Simulation summary

PET-OMAD-S (machine-learned potential) gives CNTi4 (I-4m2, tetragonal) a formation enthalpy of -1.09 eV per atom.

GGA-PBEsol predicts that ordered MgIn0.5Ga1.5O4 (R-3m, rhombohedral) (remark: doubtful: it includes the strain energy of another functional's geometry) has a formation enthalpy of -2.16 eV per atom.

PET-OMat-S (machine-learned potential) gives CoNi2Si6 (I4/mmm) a formation enthalpy of -0.41 eV per atom.

GGA-PBEsol predicts that Al3CoTi2 (P4mm, tetragonal) has a formation enthalpy of -0.32 eV per atom.

PET-OMAD-S (machine-learned potential) gives Cd2STe (Pmn21) a formation enthalpy of -0.48 eV per atom.

GGA-PBEsol predicts that PbSSeSn (I-4m2, tetragonal) has a formation enthalpy of -0.49 eV per atom.

MACE-MPA-0 (machine-learned potential) predicts that ordered Hf0.25Zr0.75O2 (Immm, orthorhombic) has a formation enthalpy of -3.54 eV per atom.

Experiment gives HfOs (Pm-3m) a formation enthalpy of -93.4 kJ/mol, or -0.484 eV/atom. GGA-PBEsol gives HfOs (Pm-3m, cubic) (remark: doubtful) a formation enthalpy of -0.70 eV per atom.

PET-MAD-S 1.6 (machine-learned potential) gives YSc2In2N5 (Imm2) a formation enthalpy of -1.24 eV per atom.

r²SCAN predicts that NiPtSi2Ti2 (Pmn2_1, orthorhombic) has a formation enthalpy of -0.97 eV per atom.

PET-MAD-S 1.6+D3(BJ) (machine-learned potential) gives ordered In0.5Ga0.5S0.5Se0.5 (R3m, rhombohedral) a formation enthalpy of -0.68 eV per atom.

Experimentally, CdS (P63mc) has a formation enthalpy of -161.9 kJ/mol (hexagonal). GGA-PBE predicts that greenockite (cadmium sulfide) (remark: doubtful: it includes the strain energy of another functional's geometry) has a formation enthalpy of -0.62 eV per atom.

GGA-PBEsol gives ordered Ga0.4Al0.6P0.2As0.8 (I-4m2, tetragonal) a formation enthalpy of -0.41 eV per atom.

PET-OMAD-S (machine-learned potential) predicts that Al4CuIr (R-3m, rhombohedral) has a formation enthalpy of -0.40 eV per atom.

MS2 predicts that Sc2Ti2O7 (C2/m) (remark: doubtful: it includes the strain energy of another functional's geometry) has a formation enthalpy of -3.42 eV per atom.

Measurements on BaI2 (Pnma) find a formation enthalpy of -602 kJ/mol, or -2.08 eV/atom (298 K). optB88-vdW gives orthorhombic barium iodide (Pnma, orthorhombic) (remark: doubtful: it includes the strain energy of another functional's geometry) a formation enthalpy of -2.27 eV per atom.

GGA-PBEsol predicts that ordered Mg0.25Cd0.5Zn0.25O (P3m1, trigonal) has a formation enthalpy of -1.51 eV per atom.

r²SCAN predicts that scandium phosphate (I-4, tetragonal) has a formation enthalpy of -3.02 eV per atom.

r2SCAN+D3(BJ) predicts that Mo2WVS8 (Pmm2) has a formation enthalpy of -1.03 eV per atom.

GGA-PBEsol gives InO4ScZn (R3m, rhombohedral) a formation enthalpy of -2.26 eV per atom.

MACE-MPA-0 (machine-learned potential) predicts that Hf3Zr2N5 (R-3m) has a formation enthalpy of -1.80 eV per atom.

Experiment gives GeSe2 (phase not stated) a formation enthalpy of -90 kJ/mol (298 K). GGA-PBEsol predicts that germanium diselenide (Fdd2, orthorhombic) (remark: doubtful: it includes the strain energy of another functional's geometry) has a formation enthalpy of -0.20 eV per atom.

PET-OMat-S+D3(BJ) (machine-learned potential) predicts that CsKSe3 (Cm, monoclinic) has a formation enthalpy of -0.82 eV per atom.

MACE-MPA-0 (machine-learned potential) gives In2N6ScY3 (Pmmm, orthorhombic) a formation enthalpy of -1.06 eV per atom.

rSCAN gives BaCu2O2 (I4_1/amd, tetragonal) (remark: doubtful: it includes the strain energy of another functional's geometry) a formation enthalpy of -1.48 eV per atom.

PET-OMAD-S (machine-learned potential) predicts that AlMg (R-3m, rhombohedral) has a formation enthalpy of 0.04 eV per atom.

r2SCAN+rVV10 predicts that Ge2PdPt (Pmn2_1, orthorhombic) (remark: doubtful: it includes the strain energy of another functional's geometry) has a formation enthalpy of -0.48 eV per atom.

Experiment gives Co3Nb (phase not stated) a formation enthalpy of -14.1 kcal/mol (298 K). vdW-DF-cx gives L12 Co3Nb (remark: doubtful: it includes the strain energy of another functional's geometry) a formation enthalpy of -0.22 eV per atom.

SevenNet-0 (machine-learned potential) gives ordered ZrSn0.5Si0.5O4 (I-4m2, tetragonal) a formation enthalpy of -2.68 eV per atom.

PW91 predicts that ordered InP0.25As0.75 (Pmm2, orthorhombic) (remark: doubtful: it includes the strain energy of another functional's geometry) has a formation enthalpy of -0.23 eV per atom.

r²SCAN gives Pb3Sn (C2/m) (remark: doubtful: it includes the strain energy of another functional's geometry) a formation enthalpy of 0.07 eV per atom.

rev-vdW-DF2 predicts that a nanosheet of Ga3In3S2Se4 (Cm, monoclinic) (1-layer slab) has a formation enthalpy of -0.50 eV per atom.